First-principles data

Calculations on hexagonal YAuSn intermetallic [P6_3mc] with r²SCAN yield an energy of formation of -0.91 eV/atom. Calculations on tetragonal Li2InPb intermetallic [P4/mmm] with PBEsol yield an energy of formation of -0.29 eV/atom. With r²SCAN, we obtain for hexagonal CeCoSi (cerium cobalt silicide) [P-62m] an energy of formation of -0.54 eV/atom. Calculations on orthorhombic Ba2BiO2(AsO4) [Cmc2_1] with PBEsol yield an energy of formation of -2.12 eV/atom. Calculations on tetragonal Cs2AgBr4 (cesium silver bromide) [I4/mmm] with vdW-DF3-opt2 yield an energy of formation of -1.20 eV/atom. With r²SCAN, we obtain for tetragonal ordered Ga0.5Al0.5As [P-4m2] an energy of formation of -0.54 eV/atom. Calculations on Th2PON [Amm2] with r²SCAN yield an energy of formation of -2.46 eV/atom. Calculations on trigonal Ba3Sb2Te4F4 [P3m1] with r²SCAN+rVV10 yield an energy of formation of -2.26 eV/atom. Calculations on hexagonal BaSnGe3O9 [P-6c2] with r²SCAN yield an energy of formation of -2.09 eV/atom. Calculations on tetragonal Ti2SiAsTe2 [P-4m2] with rev-vdW-DF2 yield an energy of formation of -0.65 eV/atom. With r²SCAN, we obtain for orthorhombic Cu2SiSe3 [Imm2] an energy of formation of -0.35 eV/atom. With r²SCAN, we obtain for tetragonal BaPd2InSn intermetallic [P4/nmm] an energy of formation of -0.72 eV/atom.